Simulation summary

Within PBE+D3(BJ), a 2D slab of CuO is found to have a mean density of states in a window of roughly ±0.4 eV centred on E_F of 0.443 states/eV per atom.
The (11-20) facet of AlCu [P-6m2] (13.8 Å thick) was studied in PBE (remark: doubtful: it includes the strain energy of another functional's geometry), where its surface energy γ equals 1.06 J m⁻².
Within PBEsol, the (110) facet of fcc Ni (7.3 Å thick) is found to have an average nearest-neighbor distance ⟨d_NN⟩ of 2.367 angstrom, a slab thickness between the outermost nuclei of 5.931 angstrom and a minimum nearest-neighbour distance of 2.355 angstrom.
Within r2SCAN+rVV10, the (100) surface of PdNiSi2 [Pmn21] (10.1 Å film) is found to have a mean density of states in a window of roughly ±0.2 eV centred on E_F of 0.363 states/eV per atom.